First-principles data

At the rev-vdW-DF2 level, the reaction chd* → cyclo[CH2CHCHCHCHCH]* + H* on Ru(0001) precovered with 1.9 (MeCp) per nm² (1.59 nm² cell, chd: 1,3-cyclohexadiene) (remark: this method missed its lab check on clean surfaces' barriers; any barrier to entering the layer is left out) shows a transition-state energy relative to the gas-phase reactant of -1.88 eV. According to optB88-vdW//rev-vdW-DF2, the reaction Ti(N(CH3)2)2Cl2* → Ti(N(CH3)2)2Cl* + Cl* on Si-terminated C54-TiSi2(111) precovered with 5.1 I per nm² (1.36 nm² cell) (remark: the same calculation in rev-vdW-DF2 missed its lab check on clean surfaces' barriers; the barrier may be too high, as the path starts above the reactants' lowest state; the layer rearranges into a higher form than its reference, and a lower one may exist; any barrier to entering the layer is left out) has a transition-state energy relative to the gas-phase reactant of -0.49 eV. At the optB88-vdW//rev-vdW-DF2 level, the reaction NiCp(NO)* → Ni(Cp)* + NO* on Si-terminated NiSi2(111) precovered with 7.8 Cl per nm² (surface cell area 1.15 nm²) (remark: the same calculation in rev-vdW-DF2 missed its lab check on clean surfaces' barriers; the surface itself rearranges; the layer rearranges into a higher form than its reference, and a lower one may exist; any barrier to entering the layer is left out; only an estimate, as no saddle converged) shows a transition-state energy relative to the gas-phase reactant of 0.38 eV. At the RPBE//rev-vdW-DF2 level, dissociation of adsorbed Si3H8 into SiH3SiHSiH3* and H* on Si-terminated CoSi2(111) bearing 3.4 acetylacetonate per nm² (1.49 nm² cell, acac: acetylacetonate) (remark: the layer has a lower arrangement that the search missed; the barrier may be too high, as the path starts above the reactants' lowest state; the surface itself rearranges; the layer rearranges into a higher form than its reference, and a lower one may exist; the barrier may be too low, as DFT didn't follow the whole path) shows a transition-state energy relative to the gas-phase reactant of 2.52 eV. According to RPBE//rev-vdW-DF2, the reaction Al(C2H5)3* → Al(C2H5)2* + C2H5* on Al-terminated RuAl(100) precovered with 1.9 dmbd per nm² (1.61 nm² cell, dmbd: 2,3-dimethylbutadiene) (remark: the layer rearranges into a higher form than its reference, and a lower one may exist) has a transition-state energy relative to the gas-phase reactant of 2.53 eV. According to RPBE//rev-vdW-DF2, the reaction CoH(PF3)4* → Co(PF3)4* + H* on Co(0001) (remark: it probably has a faster way to split) has a transition-state energy relative to the gas-phase reactant of 1.34 eV. At the r²SCAN+rVV10//rev-vdW-DF2 level, the reaction AlI3* → AlI2* + I* on Al-terminated Al3Ti(110) precovered with 3.6 N(CH3)2 per nm² (surface cell area 1.4 nm²) (remark: the same calculation in rev-vdW-DF2 missed its lab check on clean surfaces' barriers; the barrier may be too high, as the path starts above the reactants' lowest state; the saddle has no imaginary mode on a rigid slab; the layer rearranges into a higher form than its reference, and a lower one may exist) shows a transition-state energy relative to the gas-phase reactant of -0.43 eV and a change in apparent activation energy relative to the clean surface, both measured from the gas phase of 2.04 eV. At the RPBE//rev-vdW-DF2 level, the reaction Ni(dmap)2* → Ni(dmap)* + dmap* on Ni/Si-terminated NiSi(111) precovered with 5.2 Cl per nm² (1.54 nm² cell, dmap: 1-dimethylamino-2-propoxide) (remark: the layer rearranges into a higher form than its reference, and a lower one may exist; the search may have missed a lower arrangement of the layer; a lower path may have been missed; the top lies below the separated reactants or products) shows a transition-state energy relative to the gas-phase reactant of 0.30 eV. According to r²SCAN+rVV10//rev-vdW-DF2, the reaction SiH2Cl2* → SiHCl2* + H* on Si-terminated Mo3Si(110) precovered with 5.9 I per nm² (1.35 nm² cell) (remark: the same calculation in rev-vdW-DF2 missed its lab check on clean surfaces' barriers; any barrier to entering the layer is left out) has a transition-state energy relative to the gas-phase reactant of 0.87 eV. At the rev-vdW-DF2 level, HCOOH(ads) → CHOH(ads) + O(ads) on Mo(321) at a N(CH3)2 precoverage of 3.6 nm⁻² (surface cell area 1.11 nm²) (remark: this method missed its lab check on clean surfaces' barriers; any barrier to entering the layer is left out) shows a transition-state energy relative to the gas-phase reactant of -1.01 eV. According to r²SCAN+rVV10//rev-vdW-DF2, the reaction Rh(acac)(cod)* → Rh(cyclo[CH2CH2CHCHCH2CHCHCH])(acac)* + H* on Rh(111) precovered with 4.5 C2H5 per nm² (1.57 nm² cell, acac: acetylacetonate, cod: 1,5-cyclooctadiene) (remark: the same calculation in rev-vdW-DF2 missed its lab check on clean surfaces' barriers; any barrier to entering the layer is left out; the slab's lower magnetic state isn't used) has a transition-state energy relative to the gas-phase reactant of -0.23 eV. According to optB88-vdW//rev-vdW-DF2, the reaction Ir(cod)(Cp)* → Ir(cod)* + (Cp)* on Ir(211) (cod: 1,5-cyclooctadiene) (remark: the same calculation in rev-vdW-DF2 missed its lab check; the path may rise further; only an estimate, as no saddle converged) has a transition-state energy relative to the gas-phase reactant of -2.63 eV.